First-principles data

Crystal; System; Functional; Remark; Cu 2p3/2 XPS peak position on a Fermi-referenced binding-energy scale calibrated with one measured line [eV]; ΔBE(Cu 2p3/2) vs. the substrate peak [eV]
adsorbate-free Cu(111); "surface Cu atom (bonded to 9 Cu, and to Hf of the adsorbate; 0.1 Å below the adsorbate-free surface's top heavy atom; one of 2 alike) beside intact adsorbed HfF4, surface coverage 1.14 nm⁻²"; RPBE ΔSCF on r2SCAN+rVV10 geometries; its lab check passed, but had no case like this; 932.80; -0.01